Simulation summary

We ran ωB97M-V//PBE0-D3(BJ) on the gas-phase reaction AlMeCl2 + H2O → AlCl2(OH) + CH4 (remark: not checked against measurements) and found that its heat of reaction at 298 K (ΔH, negative if exothermic) is -120.9 kJ/mol, its Δ_rG (298 K, 1 bar) is -117 kJ/mol, its Δ_rG (500 K, 1 bar) is -115 kJ/mol and its Δ_rG (700 K, 1 bar) is -113 kJ/mol.
When the band of the bend of SiH bonded to three Si (2 modes per cell) at the reacting site after the step SbH3(g) → SbH2* + H* (at the two atoms of one dimer (bare Si and bare Si)) on clean Si(001)-2×1 (2.4 nm² cell) is calculated with PBEsol (remark: the product may have lower forms), the mean harmonic wavenumber weighted by IR intensity is 586 cm-1.
When the reaction O-H* + HfCp2Cl2 → O-Hf(C5H5)2Cl* + HCl (HfCp2Cl2 = dichlorobis(cyclopentadienyl)hafnium) at a full inhibitor layer of acetic acid (bound by AcOH + OH* → C2H3O2* + H2O; 3.4 per nm²) on a-SiO₂ slab with 4.1 surface OH per nm² (1.45 nm² surface unit cell) is calculated with r2SCAN+rVV10 (remark: a spectator ligand has slipped on or left its metal; an unconfirmed saddle; one patch of a glass that a learned potential made; the slab has a lower form), the length of the reacting H–Cl bond in the transition-state structure is 1.29 Å, the length of the reacting Hf–O bond in the transition-state structure is 2.11 Å, the length of the reacting O–H bond in the transition-state structure is 2.13 Å and the length of the reacting Hf–Cl bond in the transition-state structure is 3.92 Å.
We ran transition-state theory on r2SCAN+rVV10 on a lone Au ad-atom directly on AlN(101̄0), with no layer in between (remark: this method missed its lab check on barriers) and found that its rate constant k_hop(25 °C) per path, second easiest direction is 0.82 s⁻¹, its rate constant k_hop(100 °C) per path, second easiest direction is 280 s⁻¹, its rate constant k_hop(250 °C) per path, second easiest direction is 220000 s⁻¹ and its rate constant k_hop(400 °C) per path, second easiest direction is 9e+06 s⁻¹.
When HCl/Ge(100) at a coverage of 4.7 HCl per nm², starting from the clean p(2×2) buckled-dimer surface (surface unit cell of 1.28 nm²) is calculated with r2SCAN+rVV10 (remark: a rebuilt layer, which a real surface needn't reach; from a provisional projection), the bond-averaged H-Ge ICOHP for added H atoms with Ge coordination number 1 is -6.05 eV and the mean hydrogen–germanium bond order (ICOBI) for added hydrogen bound to 1 Ge is 0.92.
When the Σ19 [11̄0] symmetric tilt GB with boundary plane (116) in BCC Mo is calculated with RPBE (remark: the same calculation in r2SCAN missed its lab check), the grain boundary energy is 1.921 J/m2.
We ran LDA on perovskite SrSnO3 (stress-free, space group Pnma, pseudocubic axes a ≤ b ≤ c, single domain at 0 K and fixed strain) and found that its static ε_r (E ∥ a) is 16.8, its static dielectric constant along b is 15.6 and its static k value in the c direction is 15.6.
When dissociative electron capture by gaseous RuCl₃(OH) to form the RuCl₃⁻ anion and neutral OH is calculated with PBE0-D3(BJ)//ωB97X-D3(BJ) (remark: not checked against measurements), the 0 K thermochemical threshold energy is -1.08 eV.